First-principles data

compound, case, method, "shortest C-Ru distance (adsorbate C, surface Ru) [Å]", longest C–H bond in the adsorbed species [Å]
CH3 on Ru(10-15) precovered with 1.8 ethylbenzene molecules per nm², "1.69 nm² cell, PhEt: ethylbenzene", rev-vdW-DF2, 2.27, 1.13